bixbyite Y$_2$O$_3$, N–F complex (N$_\text{O}$–F$_\text{O}$), charge -1, spin 1/2, about C1 symmetry, nucleus: Y with 6 O at 2.24 to 2.38 Å, 3.82 Å from the atom with the most spin
functional: HSE
remark: hardly checked against measurements for such a metal; this charge is never the stable one; the orbital term is left out, and may be large; the isotropic part lacks core polarization
principal ⁸⁹Y hyperfine value (smallest in size): -21.3 MHz
principal ⁸⁹Y hyperfine value (middle in size): -22.4 MHz
principal ⁸⁹Y hyperfine value (largest in size): -30.4 MHz

Si(001)-(2×1) surface terminated with hydrogen except at the reaction site, band of the twist of GeH2 bonded to two Ge (one mode per cell) at the reacting site after the step Ge2H6(g) → Ge2H5* + H* (at the two atoms of one dimer (bare Si and bare Ge)), lateral cell size 2.4 nm²
functional: r2SCAN+rVV10
remark: the product may have lower forms
harmonic wavenumber: 630 cm-1
harmonic wavenumber with D in place of H: 451 cm-1

borophosphosilicate glass with three B and two P to 14 Si (modelled as Si28B6P4O75), reaction P-O + CH3OH → P-OCH3 + H-O of one molecule with one P-O bond, at one 1.57 Å bond picked as typical, with the attacked P bonded to 4 O, and the leaving O to 1 P and 1 Si at an angle of 163° to the bond, at the transition state
functional: r2SCAN+rVV10
remark: the glass is a bond-switching model; other bonds change too; the highest of 2 saddles; the H passes by way of another atom; a higher saddle may lie on the way
distance from the attacked P to the leaving O: 2.40 Å
distance from the attacked P to the molecule's O: 1.54 Å
distance from the molecule's O to the transferred H: 2.77 Å
distance from the leaving O to the transferred H: 1.69 Å

solid Mn(C5H5)(C3H2F2)(CO)2 (C3H2F2 has SMILES C=C=C(F)F), molecular crystal, space group P$\bar{1}$, Z = 2 in the primitive cell
functional: r2SCAN+rVV10//rev-vdW-DF2
remark: the same calculation in rev-vdW-DF2 missed its lab check on differences between like compounds; melting and decomposition are ignored
log10 of the vapor pressure in Pa (0 °C): -2.6
log10 of the vapor pressure in Pa (25 °C): -1.0
log10 of the vapor pressure in Pa (50 °C): 0.3
log10 of the vapor pressure in Pa (100 °C): 2.4
sublimation temperature at a vapor pressure of 1 Torr: 367 K

As vacancy near the interface of Al$_2$O$_3$ on an As-terminated GaAs(001) surface, 3.6 Å into the GaAs from interface 1, the upper As-terminated (001) face of GaAs against Al2O3, at a site bonded to 4 Ga
functional: HISS
remark: one site in one model; includes a wider rearrangement of the stack; the defect moves or rebonds away from this site; not converged with the cell's size; the same calculation in HSE06 missed its lab check
effective correlation energy U (charge 0): -0.25 eV

C in Fd-3m, Mg on C's site next to a vacancy of C, net spin 0 μB at charge 0 and 1 μB at charge -1, in a metastable form at charge -1
functional: HISS
remark: may be a broken-symmetry spin state; such values missed their lab check
vertical emission energy if radiative (electron capture at charge 0): 3.07 eV
vertical photoionization energy (electron release from charge -1): 3.49 eV
vertical emission energy if radiative (hole capture at charge -1): 2.53 eV
vertical photoionization energy (hole release from charge 0): 2.95 eV

diffusion of the Ir self-interstitial along the coincidence interface of IrAl(110) with Ta-terminated WC-type TaN(0001), 9:16 heterointerface supercell, azimuthal angle 5.9°, misfit strain of -0.4% and -4.2% accommodated in TaN
functional: r²SCAN
remark: this method missed its lab check; an idealized interface
segregation energy from the same defect in bulk IrAl (negative if bound): -3.41 eV

the aqueous cleavage of the Si-O bond of Si(OH)3-OAs(OH)2 (a cluster model of arsenic-doped oxide) by OH⁻ with N(CH3)4⁺, 3 further explicit waters, etchant at 1 mol/L, its parts already together, associative path
functional: B3LYP-D4/C-PCM
remark: this method missed its lab check
Gibbs energy rise at 25 °C (between the two points that set ωB97M-V's barrier): 68.1 kJ/mol

a-InGaZnO$_4$ at a low density of 5.24 g/cm³, Zn atom (bonded to 5 O; 3.69 Å from the defect) at an O vacancy holding one H (charge -1; as H on metal; the missing O was bonded to 2 In and 1 Zn; nearest metals In at 1.5 Å, In at 1.8 Å, Zn at 2.1 Å, Ga at 3.3 Å and Zn at 3.5 Å)
functional: LAK on r2SCAN geometries
remark: such values missed their lab check; a learned potential made the glass; it may ionize in a larger cell; metals trap two of the electrons, and in HSE06 such forms are almost never as stable as charge +1
quadrupole coupling C_Q of ⁶⁷Zn: -27.8 MHz

hydroxylated α-Al2O3(0001), with 15.3 bridging OH per nm², reaction O-H* + (O)2HfCl2* → (O)3HfCl* + HCl (later ligand exchange; following O-H* + HfCl4 → O-HfCl3* + HCl and then O-H* + O-HfCl3* → (O)2HfCl2* + HCl; the grafted Hf is bonded to two O and one OH of the surface), 1.37 nm² cell
functional: ωB97M-V//r2SCAN+rVV10
remark: not checked against measurements; may be largely strain
reaction energy (to the separated products): 2.44 eV
reaction energy (to the adsorbed products, before desorption): 2.07 eV
desorption energy of the gaseous product: 0.36 eV

amorphous In-Ga-Zn oxide (In:Ga:Zn = 5:1:6), Zn atom (bonded to 4 O at 1.93 to 2.03 Å), defect-free, quenched sample 7
functional: HSE06 on r2SCAN geometries
remark: such values missed their lab check; a learned potential made the glass
quadrupole coupling C_Q of ⁶⁷Zn: 22.8 MHz

hydroxylated low-cristobalite SiO$_2$(101) with 4.9 non-geminal silanols per nm², etch step (*O)3Si(OH) + HF(g) + NH3(g) → (*O)2SiF(OH) + *OH + NH3(g) (HF breaking the Si-O back bond, with NH3 as the proton's relay), lateral cell area of 1.63 nm²
functional: RPBE//r2SCAN+rVV10
remark: not checked against measurements; a better way to the gas may need less; the product is barely a minimum
desorption energy of the gaseous product: 0.27 eV

orthorhombic PbZrO$_3$, N interstitial defect, Δμ$_i$ = 0 for all elements, relative to the elemental phases
functional: r2SCAN with HSE06 band edges
remark: a lower state may be missing; not checked against measurements
formation energy with Fermi level in mid gap: 3.21 eV
most stable charge with Fermi level in mid gap: -1 e

zinc-blende GaSb in F-43m, vacancy of Ga, in its lowest form at each charge
functional: HSE
remark: not checked against measurements
change in formation energy at a hydrostatic volume change of -1.5% (charge -2, Fermi level at the valence band top): -123 meV
change in formation energy at a hydrostatic volume change of +1.5% (charge -2, Fermi level at the valence band top): 102 meV
change in formation energy at -2% biaxial strain in the (001) plane in the most favourable orientation (charge -2, Fermi level at the valence band top): -453 meV
change in formation energy at +2% biaxial strain in the (001) plane in the most favourable orientation (charge -2, Fermi level at the valence band top): -200 meV
change in formation energy at -1% strain under uniaxial stress along [110] in the most favourable orientation (charge -2, Fermi level at the valence band top): -218 meV
change in formation energy at +1% strain under uniaxial stress along [110] in the most favourable orientation (charge -2, Fermi level at the valence band top): -51 meV

aminated monoclinic HfO2(001), with 3.8 bridging NH2 and 3.8 bridging OH per nm², band of the bend of NH bonded to three Hf (mixed with the twist of NH2 bonded to two Hf; bend of OH bonded to three Hf; the lower in wavenumber of 2 such; 2 modes per cell) at the reacting site after the step N-H* + HfCl4 → N-HfCl3* + HCl, 1.1 nm² cell
functional: r2SCAN+rVV10
remark: such values missed their lab check in r2SCAN+rVV10; the product may have lower forms
harmonic wavenumber of the band's lowest mode: 709 cm-1
harmonic wavenumber of the band's highest mode: 715 cm-1

beta-Ga2O3 in C2/m, Hf on Ga's site next to interstitial O, in its lowest form at each charge
functional: HSE
remark: it may have changed its form; not checked against measurements
transition level above the valence band top at -2% biaxial strain in the (001) plane (+1/-1): 2.487 eV